Task: estimate the HSEsol result for Be2MgP2 (P-3m1).
Answer: calculated energy gap 1.24 eV

Task: estimate the hybrid DFT (HSE06) result for NbSeI (F-43m).
Answer: calculated energy gap 1.01 eV

Q: What does hybrid DFT (HSE06) give for TlAlI4 (I-4)?
A: The calculated energy gap is 3.97 eV.

Q: What does DFT (r2SCAN) give for Ti4VSiSb2 (I4/mcm)?
A: The calculated energy gap is 0.00 eV.